Computed values

Within r²SCAN+rVV10, KPSSe2 (Immm) is found to have a number of electrons in occupied 3p states per K atom of 6.0, a K 3p-band center vs. VBM (occupied states) of -13.42 eV, a number of electrons in occupied 3p states per P atom of 2.9, a number of electrons in occupied 4p states per Se atom of 4.6, a Se 4p-band center vs. VBM (occupied states) of -1.87 eV and a number of electrons in occupied 3p states per S atom of 4.4. Within r2SCAN, NbRh3Zn2 (Cmmm) is found to have an imaginary part of the interband dielectric function at 0.5 eV of 50, an imaginary part of the interband dielectric function at 0.75 eV of 41, an imaginary part of the interband dielectric function at 1 eV of 31, an imaginary part of the interband dielectric function at 1.25 eV of 24, an imaginary part of the interband dielectric function at 1.5 eV of 22 and an imaginary part of the interband dielectric function at 2 eV of 19. Mg3ZrCd4 (P4/mmm) was studied in r2SCAN, where its ħω_p equals 4.69 eV, its √⟨v_F²⟩ equals 7.24 ×10⁵ m/s, its λ × ρ0 equals 17.2 ×10⁻¹⁶ Ω m², its lowest Drude plasma frequency equals 4.09 eV, its plasma frequency along the direction where it is highest equals 4.97 eV and its product of bulk resistivity and mean free path (ρ0λ) along the optimal axis equals 15.6 ×10⁻¹⁶ Ω m². Within r²SCAN shifted to the HSE06 gap, Er(SeO3)Cl (Pnma) (remark: 4f levels left out) is found to have a photon energy at which the direct absorption coefficient reaches 1 μm⁻¹ of 6.10 eV, a computed absorption onset relative to the band gap of 0.08 eV, a photon energy at which the direct absorption coefficient reaches 10 μm⁻¹ of 6.14 eV, an absorption coefficient at 589 nm from direct transitions of 0.00 per μm and a theoretical maximum power conversion efficiency of a 0.5 μm thick solar cell from direct absorption of 0.0 %. F7K3Mg2 (I4/mmm) was studied in r2SCAN, where its n-type DOS effective mass equals 0.62 m₀, its NC (300 K) equals 1.2e+19 cm^-3, its energy separation between the two lowest conduction bands equals 1.67 eV, its hole mass equals 9.0 m₀, its hole density-of-states effective mass equals 10 m₀ and its effective density of states at the valence band edge at room temperature equals 8.4e+20 cm^-3. As4La3Rh4 (Immm) was studied in r2SCAN, where its g(EF) equals 0.36 per eV per atom. F6PaPd (P-1) was studied in r²SCAN+rVV10, where its E_f equals -3.17 eV/atom. La4PdGe2 (I-42d) was studied in r2SCAN, where its V/N equals 29.0 A^3/atom. Ca2Na3PaTe6 (C2/m) was studied in r²SCAN + spin-orbit coupling, where its valence-band spin splitting equals 0.00 meV, its valence-band spin-splitting strength αv equals 0.00 eV Å, its spin splitting of the conduction band equals 0.00 meV and its conduction-band spin-splitting coefficient α equals 0.00 eV Å. Cu3Ga4 (C2/m) was studied in r2SCAN, where its real part of the relative permittivity at 633 nm equals -13 and its imaginary part of the dielectric function at 633 nm equals 27. Ir2ScSi (Cmcm) was studied in r2SCAN, where its Ir–Si nearest-neighbor distance equals 2.43 angstrom and its Sc–Si nearest-neighbor distance equals 2.71 angstrom. Within r2SCAN, the 119Sn Mössbauer parameters of Mg2Pd4SnY (R-3m) is found to have a Sn Mössbauer isomer shift with respect to CaSnO3 or SnO2 of 1.39 mm/s, a Mössbauer quadrupole splitting of tin of 0.36 mm/s, a Sn-site Vzz of -4.35 ×10²¹ V/m² and an electric field gradient asymmetry η at the tin nucleus of 0.00.